When an isolated pair of neutral S and Sn atoms (lowest electronic state found, spin-unrestricted) is calculated with scalar-relativistic r2SCAN, the ⟨S**2⟩ at r = 2 Å is 0.00.
We ran r2SCAN+rVV10 on polar orthorhombic (Pca21) ZrO2 with Ga on 12.5% of the cation sites and compensating vacancies on 3.12% of the O sites ((001) film at 0% biaxial strain, one quasi-random Zr28Ga4O62 cell, single domain, axis 1 the long one and 3 along the polarization as counted from fluorite) (remark: the polar phase is strongly distorted) and found that its clamped-ion term e33^(0) is 0.40 C m⁻², its internal-strain term of e33 is -1.62 C m⁻² and its clamped-ion component C33 of the elastic tensor is 431 GPa.
We ran DFT-HSE06 on an Al vacancy defect in corundum (alumina) (ground-state configuration in each charge state) (remark: not checked against measurements) and found that its defect relaxation volume in charge state -3 at EF = E_VBM is 6.6 Å3, its relaxation volume ΔV_rel of the -3 charge state, Fermi energy at the conduction band edge is -18.0 Å3, its sensitivity of the defect formation energy to biaxial tensile strain in the (001) plane, charge state -3, electron chemical potential at the VBM is -342 meV/% and its dE^f/dε under [100] uniaxial tension, charge state -3, EF = EV is -120 meV/%.
When the nitrogen-on-oxygen substitutional defect in amorphous indium-gallium-zinc oxide (In:Ga:Zn molar ratio of 2:1:3) (at an O site with original Zn–O bonds of 1.98 and 2.02 Å and In–O bonds of 2.07 and 2.23 Å) is calculated with DFT-HSE06 (remark: a learned potential made the glass; not checked against measurements, and a related check on crystals missed; a single hole may be bound too weakly; one site in one model), the donor ionization energy (+1/0) is 0.93 eV, the (0/-1) defect level below the bottom of the conduction band is 0.97 eV, the (+1/0) defect level above the top of the valence band is 1.34 eV and the acceptor ionization energy (0/-1) is 1.30 eV.
When an O atom (bonded to 2 In and 2 Zn at 1.98 to 2.17 Å) in a-InGaZnO (In:Ga:Zn = 3:1:2) (quenched structure 2, no defects) is calculated with LAK on r2SCAN geometries (remark: such values missed their lab check; a learned potential made the glass; the sign means little, as η is near 1), the C_Q(¹⁷O) is 2.99 MHz.
We ran r2SCAN+rVV10 on the reaction O-SiMe2(NMe2)* + H2 → O-SiHMe2* + HNMe2 (co-reactant's ligand exchange; following O-H* + SiMe2(NMe2)2 → O-SiMe2(NMe2)* + HNMe2; the grafted Si is bonded to one O of the surface) on OH-terminated α-cristobalite SiO2(101), 4.9 single SiOH/nm² (1.63 nm² supercell) (remark: this method missed its lab check on barriers) and found that its activation barrier relative to the adsorbed state is 2.10 eV, its ETS relative to separated reactants is 2.03 eV and its reverse reaction barrier relative to the adsorbed product state is 1.26 eV.
When an Al vacancy defect in Al3Hf in I4/mmm, no. 139 (Al sublattice 4d, Strukturbericht D0_22) is calculated with PBEsol + defect scattering theory (remark: not checked against measurements), the direction-averaged residual resistivity per atomic percent in the dilute limit is 20.0 μΩ cm per at.%.
We ran r2SCAN+rVV10 on the reaction Cl* + SiMe3* → SiMe3Cl (ligand's removal by a reducing agent's fragment; following SiMe3Cl → SiMe3* + Cl*; the grafted Si is bonded to three Co of the surface) on clean Co(0001) (0.84 nm² supercell) and found that its transition-state interatomic distance of the Si–Cl bond made in the reaction is 2.41 Å, its TS bond length r(Si–Co), shortest of 3 bonds broken in the reaction is 3.70 Å, its TS bond length r(Si–Co), longest of 3 bonds broken in the reaction is 5.00 Å, its TS bond length r(Cl–Co), shortest of 3 bonds broken in the reaction is 2.37 Å, its TS bond length r(Cl–Co), longest of 3 bonds broken in the reaction is 2.46 Å and its lower bound on the TS imaginary frequency is 142 cm^-1.
When Ru(C2H5)(CO) adsorbed on Ru(0001) is calculated with rev-vdW-DF2 (remark: some starts fell apart, so it may be short-lived), the q_ads (Bader) is -0.38 e, the work function change upon adsorption at one adsorbate per 1.02 nm² is -0.85 eV and the highest harmonic wavenumber of the adsorbate is 3073 cm^-1.
We ran r2SCAN+rVV10 on HF/fluorinated m-HfO2(-111) (18.3 F nm⁻²) (molecularly adsorbed at 0.76 per nm²) (remark: the surface is metastable, as it has a lower form; a bond of the surface opens) and found that its surface deformation energy is 0.55 eV, its energy cost of distorting the adsorbate from its free geometry to its adsorbed geometry is 0.17 eV, its interaction energy of the deformed adsorbate and surface is -1.54 eV, its adsorption energy contribution from nonlocal vdW correlation is -0.13 eV, its change in vibrational zero-point energy (ZPE) due to adsorption is 0.08 eV and its highest harmonic vibrational frequency of the adsorbate is 2533 cm^-1.
When an O atom (bonded to 2 In, 1 Ga and 1 Zn; 3.92 Å from the defect) at interstitial H (charge +1; as a hydroxyl; nearest metals In at 2.5 Å, Zn at 2.7 Å, In at 2.8 Å, Ga at 2.9 Å and In at 3.1 Å) in a-InGaZnO (In:Ga:Zn = 2:1:2) is calculated with DFT-r2SCAN (remark: not checked against measurements; a learned potential made the glass; without the cell's charged background, about 0.2 eV higher per unit of positive charge; with the core hole its sign may differ), the O 1s XPS binding energy shift (initial-state approximation) referenced to the mean of all O sites in the defect-free film is 0.39 eV and the O 1s BE shift (initial state only, same atom, defective minus pristine) is 0.01 eV.
We ran harmonic transition-state theory on optB88-vdW//rev-vdW-DF2 on HCHO(a) → CH2(a) + O(a) on the Si-terminated (112) face of the tetragonal polymorph of MoSi2 (remark: the same calculation in rev-vdW-DF2 missed its lab check on barriers; the surface itself rearranges) and found that its log10 of the forward rate coefficient in s⁻¹ at 200 °C is 5.0, its log10 of the forward rate coefficient in s⁻¹ at 300 °C is 6.4, its log10 of the forward rate coefficient in s⁻¹ at 400 °C is 7.5, its log10 of the reverse rate constant in s⁻¹ at 300 °C, per site at unit coverages is -1.5 and its log10 of the fraction of gas-phase collisions with the surface that lead to reaction at 300 °C is 0.0.
We ran transition-state theory on r2SCAN+rVV10 on the reaction Hf(NEtMe)4 → Hf(NEtMe)3* + NEtMe* (Hf(NEtMe)4 = tetrakis(ethylmethylamido)hafnium) at a full inhibitor layer of butanethiol (bound by BuSH → C4H9* + S* + ½ H2; 2.7 per nm²) on clean W(110) (1.48 nm² slab cell, gas phase at 10 Pa) (remark: not checked against measurements; the inhibitors move aside, over an unknown barrier; the product can fall back, so it assumes a further step that takes 1 s; with estimated vibrations) and found that its base-10 logarithm of the per-site net rate in s⁻¹ at 150 °C, assuming no competing reactions is -29.8, its base-10 logarithm of the per-site net rate in s⁻¹ at 250 °C, assuming no competing reactions is -28.0 and its base-10 logarithm of the per-site net rate in s⁻¹ at 350 °C, assuming no competing reactions is -26.8.
We ran scalar-relativistic MP2 on the Ca + Ag system (two neutral atoms in free space) (lowest electronic state found, relative to the separated-atom limit) (remark: not checked against measurements) and found that its pair interaction energy at an interatomic distance of 1.3 Å is 35.65 eV, its pair interaction energy at an interatomic distance of 1.4 Å is 23.60 eV, its pair interaction energy at an interatomic distance of 1.5 Å is 15.49 eV, its pair interaction energy at an interatomic distance of 1.6 Å is 10.17 eV, its pair interaction energy at an interatomic distance of 1.8 Å is 4.224 eV and its pair interaction energy at an interatomic distance of 2 Å is 1.357 eV.
When the first intermediate in the aqueous cleavage of the Si-O bond of Si(OSiH3)2(OH)-OH (a cluster model of SiO2) by HF with H3O⁺ (3 further explicit waters, etchant at 1 mol/L, its parts already together, associative path; at this point: adduct) is calculated with B3LYP-D4/C-PCM, the internuclear distance of the scissile Si–O bond to the leaving group is 1.679 Å, the Si–F distance to the incoming group is 1.732 Å and the angle of the new bond relative to the bond to the leaving group is 90 °.
We ran DFT-PBEsol on interfacial Cr in the Cu(111)/Si3N4(0001) coincidence interface (beta polymorph of Si3N4) (0.50 nm² of interface per solute atom, surface cell ratio 9:1, relative rotation 0°, residual Si3N4 strain -0.3% / -0.3%) (remark: the same calculation in r2SCAN missed its lab check; an idealized interface, with no sites tried inside the Si3N4; the conductor would break within itself first; the fracture surfaces are metastable; includes a transfer of charge that parted faces wouldn't have) and found that its change in ideal work of separation per segregant atom, Rice-Wang thermodynamic model, segregant on the Si3N4 fracture surface (negative if embrittling) is -0.24 eV.
We ran DD-PBE0 on r2SCAN+rVV10 geometries on perovskite SrTiO3 with 5 Ca for Sr in 8 formula units (one quasi-random cell, stress-free, space group Pm) (remark: not checked against measurements) and found that its theoretical energy band gap is 3.80 eV.
When cyclo[C(CH2CH3)CH2CH2CH2CH2] adsorbed on Al/Ir-terminated IrAl(110) is calculated with rev-vdW-DF2, the d(C_ads–Ir_surf), shortest is 2.23 Å and the longest carbon-carbon bond length in the adsorbate is 1.55 Å.
We ran r2SCAN on PBEsol geometries on C atoms randomly occupying interstitial sites in nickel monosilicide in Pnma, no. 62 (c = 6.2/100 per lattice site, initialized at the position found in a DFT site search) (remark: the interstitials may not be on their most stable site; a cell changed shape, which a film might not allow; not fully relaxed) and found that its approx. Ni share of PDOS(EF) is 80 %, its approx. Si share of PDOS(EF) is 16 % and its approx. C share of PDOS(EF) is 4 %.
We ran r2SCAN+rVV10 on antipolar orthorhombic (Pbca) HfO2 with Ba on 3.12% of the cation sites and compensating vacancies on 1.56% of the O sites (clamped to the polar phase's (111) plane at -1% biaxial strain, in its own lowest orientation, one quasi-random Hf31BaO63 cell) (remark: not checked against measurements) and found that its theoretical energy band gap (counting any defect levels) is 4.68 eV.
We ran harmonic transition-state theory on RPBE//rev-vdW-DF2 on the surface reaction TaI2_ads + H_ads → TaI_ads + HI_ads on Al-terminated Al3Ta(110) (remark: no saddle, and the path may rise further) and found that its log10 k_fwd (s⁻¹ per site, unit coverages) at 200 °C is -6.6, its log10 k_fwd (s⁻¹ per site, unit coverages) at 300 °C is -3.1, its log10 k_fwd (s⁻¹ per site, unit coverages) at 400 °C is -0.7 and its log10 of the reverse rate constant in s⁻¹ at 300 °C, per site at unit coverages is 11.5.
We ran scalar-relativistic r2SCAN on the K + Sc system (two neutral atoms in free space) (lowest state found, positive when the dipole vector (− to +) points toward Sc) and found that its dipole moment at a separation of 0.5 Å is 0.96 D, its dipole moment at a separation of 0.6 Å is 0.05 D, its dipole moment at a separation of 0.7 Å is 0.34 D, its dipole moment at a separation of 0.8 Å is 0.63 D, its dipole moment at a separation of 0.9 Å is 0.71 D and its dipole moment at a separation of 1 Å is 0.48 D.
We ran LAK on r2SCAN geometries on an O atom (bonded to 1 In, 1 Ga and 2 Zn; 2.91 Å from the defect) at interstitial H (charge -1; as H on metal; nearest metals Zn at 1.6 Å, Zn at 1.8 Å, Ga at 3.0 Å, Zn at 3.4 Å and Zn at 3.4 Å) in melt-quenched amorphous InGaZnO4 (quench rate 3 K/ps) (remark: such values missed their lab check; a learned potential made the glass; usually not the lowest form at this charge; includes a lasting rearrangement of the glass) and found that its C_Q(¹⁷O) is -2.59 MHz.
We ran ωB97M-V/SMD//B3LYP-D4 on Si-O scission by HF(aq) + H3O⁺(aq) in Si(OH)3-OTi(OH)3 (Ti silicate cluster) (associative route in 1 M pre-associated etchant with 3 extra explicit solvent waters) (remark: this method missed its lab check; the metal has fewer neighbors than in many solids, so may react far more easily than its film; the metal may hold too few waters; forms with a further bridge, which can be much lower, were left out) and found that its in vacuo electronic energy contribution to the free energy of activation at 25 °C is -126.1 kJ/mol, its continuum solvation term of the activation Gibbs energy ΔG‡ at 25 °C is 90.0 kJ/mol, its zero-point energy contribution to the Gibbs free energy of activation at 25 °C is 18.9 kJ/mol, its thermal enthalpy contribution to the Gibbs free energy of activation at 25 °C is -3.9 kJ/mol and its −TΔS contribution to ΔG‡ at 25 °C is 64.1 kJ/mol.
When a metal-ferroelectric-metal stack of (001)-oriented P4mm KNbO3 and Pt(001) electrodes at zero bias (17 cation planes thick, ending in NbO2, fcc Pt strained to fit the film, abrupt single-domain model) is calculated with LDA on r2SCAN+rVV10 geometries (remark: the same calculation in r2SCAN+rVV10 missed its lab check; sensitive to the k-mesh; carriers spilled into the film in r2SCAN+rVV10, so barriers and fields reflect a pinned band edge, not the interface; includes any change in the interface's bonding), the switching-induced shift of the electron injection barrier (P away from minus toward the electrode) is 0.45 eV.
When the surface reaction CH2C_ads → CHC_ads + H_ads on Ti5Si3(0001), Si/Ti termination is calculated with harmonic transition-state theory on rev-vdW-DF2 (remark: this method missed its lab check on barriers; the program warned about an electronic state), the log10 of the forward rate coefficient in s⁻¹ at 200 °C is 10.3, the log10 of the forward rate coefficient in s⁻¹ at 300 °C is 10.7, the log10 of the forward rate coefficient in s⁻¹ at 400 °C is 11.0 and the log10 of the reverse rate constant in s⁻¹ at 300 °C, per site at unit coverages is -4.7.
When the reaction 3 Rh(acac)3(g) + 4 SiH4(g) → Rh3Si4(s) + 9 CH3CCH(g) + 9 CH2CO(g) + 7/2 H2(g) + 9 H2O(g) (acac: acetylacetonate) is calculated with r2SCAN+rVV10//rev-vdW-DF2 (remark: this method missed its lab check, putting depositions too far uphill), the electronic energy of reaction is 24.58 eV, the Gibbs reaction energy at 200 °C, all gases at 1 bar each is 4.25 eV, the Gibbs reaction energy at 300 °C, all gases at 1 bar each is 0.36 eV and the Gibbs reaction energy at 400 °C, all gases at 1 bar each is -3.50 eV.
We ran rev-vdW-DF2 on r2SCAN+rVV10 geometries on one H2 molecule in amorphous SiOCN network in which 11% of the atoms are hydrogen (simulation cell Si40O40N18C10H14) (remark: not checked against measurements; the glass is a bond-switching model; in some cells the top is approximate, as no saddle converged, or one of the path's saddles is unconfirmed, so the barrier may be too low) and found that its 5-cell median of the bottleneck energy on the easiest permeation path through the glass, relative to the permeant in vacuum is 0.29 eV and its migration barrier from the lowest-energy site to the highest saddle point on the most favorable path through the glass, median across 5 simulation cells is 0.45 eV.
We ran r2SCAN-D4/SMD//B3LYP-D4 on neutral aqueous hydrolysis of SiH2(GeH3)–GeH3 (a cluster mimicking SiGe) at the Si–Ge bond (associative route in pure H₂O, 3 explicit waters in addition to the reactants) (remark: this method missed its lab check; the change with temperature is unreliable; ωB97M-V's barriers for Ge and SiGe are far above those from measured etch rates) and found that its decadic logarithm of the Eyring–Polanyi rate per bond in s⁻¹ at 80 °C in neat water is -4.5 and its decadic logarithm of the Eyring–Polanyi rate per bond in s⁻¹ at 160 °C in neat water is -2.8.
When gaseous BMe2(NHtBu) is calculated with PBE0-D3(BJ), the electric dipole moment is 1.33 D, the HOMO eigenvalue is -7.32 eV, the theoretical frontier orbital energy gap is 7.06 eV, the zero-point vibrational correction is 571.2 kJ/mol, the standard molar entropy at 298 K is 422 J/(mol K) and the strongest IR band position (harmonic) is 1532 cm^-1.
When one Li atom on free-standing monolayer 1H-MoS2 with Nb in place of one Mo (where it lands) is calculated with r2SCAN+rVV10, the q_Bader(Li) is 0.91 e, the Hirshfeld moment on Li is 0.00 Bohr magnetons, the total magnetic moment is 0 Bohr magnetons, the closest Li–S distance is 2.39 Å and the closest Li–Nb distance is 3.04 Å.
We ran harmonic transition-state theory on rev-vdW-DF2 on the reaction MoCp(CO)2(NO)* → MoCp(CO)(NO)* + CO* on Mo(110) (remark: this method missed its lab check on barriers; it probably has a faster way to split) and found that its log10 of the forward rate coefficient in s⁻¹ at 200 °C is 7.5, its log10 of the forward rate coefficient in s⁻¹ at 300 °C is 8.5, its log10 of the forward rate coefficient in s⁻¹ at 400 °C is 9.2, its log10 of the reverse rate constant in s⁻¹ at 300 °C, per site at unit coverages is 6.7 and its log10 of the fraction of gas-phase collisions with the surface that lead to reaction at 300 °C is 0.0.